compound; space group; case; functional; result
Ge₃C; P-4m2; -; PET-OMAD-S (machine-learned potential); lowest ω_opt(Γ) (< 0 if imaginary) 118.4 1/cm
Zr3CN2; C2/m; -; DFT (PBEsol); cell volume per atom 12.1 Å3/atom
In₄GaAlAs₆; P3m1; +0.8% (0001) biaxial strain; DFT-LDA; "energy difference ΔE with respect to the unstrained lattice 1.299 meV/atom; ⟨σ_∥⟩ (tension positive) 1.032 GPa"
Sr₂ScTaO₆; C2/m; -; SevenNet-0+D3(BJ) (machine-learned potential); formation energy per atom -3.34 eV atom⁻¹